Simulation summary

Ta8Mo4AsS23 (space group Cm) by r²SCAN -> cell volume per atom 20.0 A^3/atom
NaLiBe3O4 (space group C2/m) by DD-RSH-CAM -> calculated energy by which the lowest direct gap exceeds the band gap with the DD-RSH-CAM functional 0.21 eV
rhombohedral Na₂BiNbO₆ (space group No. 148) by r²SCAN -> volumetric mass density 5.45 g/cm3, energy relative to the most stable decomposition products 12 meV per atom, cohesive energy of the solid 4.79 eV/atom
monoclinic Cu₆IrO₈ (space group No. 10) by r²SCAN -> net magnetization 0.03 μ_B/atom
monoclinic ScTiCo₂Si₂ (001) (space group No. 11) by r²SCAN (remark: on (001), next to Co and Sc, at a higher saddle than the lowest, with the bond at 1.27 Å) -> r²SCAN transition state energy for dissociative chemisorption of N₂ -0.45 eV
monoclinic Pb₁₈PdZr₅Ti₁₂O₅₄ (space group No. 6) by r²SCAN -> formation energy from the elements -2.49 eV/atom
monoclinic K₇Tl₃Hg₉MoS₂₀ (space group No. 5), interstitial Ag by r2SCAN+rVV10 -> binding energy of a single interstitial Ag atom -1.00 eV, ΔV on adding one Ag atom 36.7 Å³, change in total magnetic moment of the cell on adding one Ag atom 0.99 μ_B
orthorhombic ruthenium monosilicide (space group No. 62) by GGA-PBEsol -> volumetric mass density 8.08 g/cm3, energy relative to the most stable decomposition products 105 meV per atom, N(EF) 0.66 per eV per atom; vs expt.: RuSi (cubic): density 8.246 g/cm³
monoclinic Zr₅TiNi₆SiAs₅ (space group No. 11) by r²SCAN -> net magnetization 0.00 μ_B/atom
orthorhombic Ga₅Al₄SbAs₆P₂ (110) (space group No. 44) by r²SCAN -> γ_surf 0.87 J m-2
VW11O33 (space group P1) by r2SCAN+U -> cell volume per atom 13.8 A^3/atom
trigonal Hf₂SbSe₆ (0001) (space group No. 162) by r2SCAN+rVV10 -> electron work function 5.97 eV
LiLuF4 (space group I41/a) by r²SCAN -> elastic shear modulus 36 GPa, modulus of elasticity 95 GPa
tetragonal In₃Ga₄Al₅As₁₂ (space group No. 82) by r²SCAN -> cell volume per atom 24.1 A^3/atom
CaAgAsO4 (space group Pnma), (110) surface by r²SCAN -> γ_surf 0.69 J m-2
rhombohedral PdSnTe₃ (space group No. 166) by r2SCAN+rVV10 -> layer exfoliation energy 33.0 meV Å⁻², exfoliation energy E_exf (dispersion term omitted) 14.7 meV Å⁻²
Ca2BiSbO6 (space group R3) by r²SCAN -> elastic shear modulus 54 GPa, modulus of elasticity 140 GPa
rhombohedral KSn₆Ge₂₄MoTe₃₂ (space group No. 160) by r2SCAN+rVV10 (remark: the magnetic order is undecided) -> maximum atomic magnetic moment μ_max 2.24 μ_B, μ0M 0.02 T, E(lowest non-FM order) − E(FM) 0.0 meV per magnetic atom
AcBiAl2O6 (space group R3) by HSE -> formation energy from the elements -2.74 eV/atom
triclinic Li₃MgBeAl₇Sb₄Te₈ (space group No. 1) by r2SCAN+rVV10 -> elastic shear modulus 19 GPa, modulus of elasticity 49 GPa
γ′-TiCo₃ by GGA-PBEsol -> volumetric mass density 8.50 g/cm3, energy relative to the most stable decomposition products -24 meV per atom, N(EF) 1.28 per eV per atom
tetragonal CuAl₂VN₄ (112) (space group No. 121) by r²SCAN -> γ_surf 2.32 J m-2
monoclinic TiWO₅ (space group No. 12) by r2SCAN+U -> net magnetization 0.00 μ_B/atom
monoclinic HgGeSe (001) (space group No. 11) by r2SCAN+rVV10 -> γ_surf 0.33 J m-2
cubic Cu₆GeMoS₈ (space group No. 216) by r²SCAN -> formation energy from the elements -0.45 eV/atom
cubic ScCu₂₄Al₇ (space group No. 225) by r²SCAN -> cell volume per atom 12.3 A^3/atom
Ag2CdSiSe2S2 (space group C2), (100) surface by r²SCAN -> ionisation energy 5.16 eV
monoclinic manganese tetraboride (space group No. 14), no spin by r²SCAN -> formation energy from the elements -0.23 eV/atom
monoclinic MgZnGaS₃Cl (space group No. 14) by HSE -> formation energy from the elements -1.20 eV/atom
SrCa3Se4 (space group Cmmm) by r2SCAN+rVV10 -> net magnetization 0.00 μ_B/atom
tetragonal Na₂La₂AlV₂O₁₀ (space group No. 139) by r²SCAN -> K0 145 GPa
monoclinic LaAg₃O₆ (space group No. 11), N on the O site by the study of a defect (r2SCAN, against HSE06's band edges) -> defect formation energy at mid-gap under the most favorable growth conditions 2.77 eV